Calculations on wz-ZnO with a cation-site Cd concentration of 8.33% ((0001) film, +3% biaxial strain, one Zn44Cd4O48 SQS, single-domain) with DFT-LDA (remark: not checked against measurements) yield a C11 of 204 GPa, a C12 of 120 GPa, a C13 of 110 GPa, a C33 of 163 GPa and a C44 of 41 GPa. With r²SCAN+rVV10, we obtain for a loss peak (mostly the N-H stretch of hydrogen-bonded NH2 bonded to Hf and Si) in the infrared difference spectrum (after less before, reacting groups only, field normal to the surface, 20 cm-1 line width) of the step N-HfCl3* + N2H4 → N-HfCl2(NHNH2)* + HCl (earlier: HfCl4 binds at N-H and loses Cl as HCl) on β-Si3N4(0001) surface terminated with 6.0 NH2 and 6.0 NH per nm² (1.5 nm² per periodic cell) (remark: not checked against measurements; the product may have lower forms) an IR intensity loss per cell (equivalent single line of the same peak height) of 30 km/mol. Calculations on an O atom (bonded to H and C, and to Zn of the surface; donating an H bond to S) of intact adsorbed EtOH on bare zinc-blende ZnS(110) (adsorbed at a surface density of 0.82 × 10¹⁴ per cm²) with PBEsol ΔSCF on r²SCAN+rVV10 geometries (remark: its lab check passed, but had no case like this) yield an O 1s BE (vs. E_vac of the adsorbate-free surface, one-point calibration to experiment) of 538.65 eV. With r²SCAN-D4/SMD//B3LYP-D4, we obtain for the aqueous reaction in which ClO⁻ oxidizes the silicon–silicon bond of Si(OH)2-Si on an edge of the hydrogen-capped ten-silicon cage representing the silicon (100) face (with 3 more explicit water molecules and 1 mol dm⁻³ etchant, oxidation in more than one step, not the most favourable route found) (remark: this method missed its lab check; only the oxidant's O transfer was searched, and its Cl transfer may be much faster) a Δ‡G at 25 °C (greatest increase from the reactants or any preceding local minimum) of 46.1 kJ mol⁻¹.